First-principles data

Fe5 Ni2 Pt3 (P4/mmm)
functional: rMS-RPBEl
density of states within about 0.4 eV of the Fermi energy: 0.676 states/eV per atom
DOS spin polarization near EF: -46.36 %
highest spin moment of any atom: 2.979 μ_B

Cr2 V3 (I4/mmm)
functional: PBEsol
min. optical phonon freq. at Γ (imag. as negative): 81.18 cm^-1

Al1 Co1 Cu3 Ta1 (R3m)
functional: EAM (force field)
arithmetic mean of the Voigt and Reuss shear moduli: 52.49 GPa
E_VRH: 138.9 GPa
maximum phonon frequency at Γ (simulation cell): 383.7 cm^-1
Hill-averaged Poisson ratio: 0.324
polycrystalline longitudinal sound velocity: 4.620 km s⁻¹
transverse elastic wave velocity in the polycrystal: 2.360 km s⁻¹

YNiIn2 (Cmcm)
functional: r²SCAN
incompressibility: 89 GPa

Al1 F5 K1 Rb1 (Pmmm), neutral Al-site vacancy, simulation box of 32 atoms
functional: PBEsol
net spin magnetisation per cell: 3 μ_B
highest spin moment of any atom: 0.487 μ_B

TiMo2Al (F-43m), (110) surface, 4.4 Å film
functional: vdW-DF-cx
density of states within about 0.2 eV of the Fermi energy: 1.024 states/eV per atom

Bi2 Hg1 Sn1(110) (Fm3̄m), 8.1 Å thick film
functional: r2SCAN+SOC
remark: doubtful
density of states within about 0.2 eV of the Fermi energy: 0.593 states/eV per atom

Au2 Pd1 Ti1(100) (Pmmn), 4.7 Å thick film
functional: r²SCAN
density of states within about 0.2 eV of the Fermi energy: 0.607 states/eV per atom